Formula & Symmetry & Case & Theory & Result \\
\hline
aluminum nitride (AlN) & Fm-3m, No. 225 & (0 0 1) face, film 10.1 angstroms in thickness & PET-OMAD-S (machine-learned potential) & surface energy 1.50 J m-2 \\
Ti3W3Al2C4 & P-3m1, No. 164 & - & PET-OMat-S (machine-learned potential) & elastic stiffness coefficient c44 133.9 GPa \\